[DFT (r2SCAN)] SrMo0.75Cr0.25O4 (I41/a), random alloy: average Mo–O nearest-neighbor distance = 1.77 Å, average Cr–O nearest-neighbor distance = 1.65 Å
[DFT (r2SCAN)] Lu₀.₈₇₅Sc₀.₁₂₅VO₄ (I4₁/amd), chemically disordered alloy: average Lu–O nearest-neighbor distance = 2.32 Å, average Sc–O nearest-neighbor distance = 2.27 Å
[DFT (r2SCAN)] Ca2Ga0.214Al1.786O5 (Ima2), random alloy: average Ga–O nearest-neighbor distance = 1.96 Å, average Al–O nearest-neighbor distance = 1.87 Å
[DFT (r2SCAN)] Cr₀.₂₅V₀.₇₅B (Cmcm), chemically disordered alloy: average Cr–B nearest-neighbor distance = 2.22 Å, average V–B nearest-neighbor distance = 2.23 Å
[DFT (r2SCAN)] CaAl₂.₅Ga₁.₅O₇ (C2/c), chemically disordered alloy: average Al–O nearest-neighbor distance = 1.77 Å, average Ga–O nearest-neighbor distance = 1.84 Å
[DFT (r2SCAN)] MgSi(P₀.₁₁₆₅As₀.₈₈₃₅)₂ (I4̄2d), chemically disordered alloy: average Mg–P nearest-neighbor distance = 2.56 Å, average Mg–As nearest-neighbor distance = 2.61 Å, average Si–P nearest-neighbor distance = 2.27 Å, average Si–As nearest-neighbor distance = 2.36 Å
[DFT (r2SCAN)] ScMg₀.₂₃₃Al₀.₇₆₇ (Pm3̄m), chemically disordered alloy: average Sc–Mg nearest-neighbor distance = 3.00 Å, average Sc–Al nearest-neighbor distance = 2.95 Å
[r²SCAN+U] Co₀.₂₅Zn₀.₇₅PtF₆ (R3̄), chemically disordered alloy: average Co–F nearest-neighbor distance = 2.02 Å, average Zn–F nearest-neighbor distance = 2.02 Å
[r²SCAN+U] Zn₀.₃₇₅Mg₀.₆₂₅V₂O₄ (I4₁/a), chemically disordered alloy: average Zn–O nearest-neighbor distance = 1.97 Å, average Mg–O nearest-neighbor distance = 1.97 Å
[DFT (r2SCAN)] Hf₀.₈₇₅V₀.₁₂₅O₂ (P2₁/c), chemically disordered alloy: average Hf–O nearest-neighbor distance = 2.14 Å, average V–O nearest-neighbor distance = 2.07 Å
[r²SCAN+U] Ni₀.₅Co₀.₅TiO₃ (R3̄), chemically disordered alloy: average Ni–O nearest-neighbor distance = 2.08 Å, average Co–O nearest-neighbor distance = 2.11 Å
[DFT (r2SCAN)] Cu₂Cd₀.₇₅Fe₀.₂₅GeSe₄ (I4̄2m), chemically disordered alloy: average Cd–Se nearest-neighbor distance = 2.65 Å, average Fe–Se nearest-neighbor distance = 2.47 Å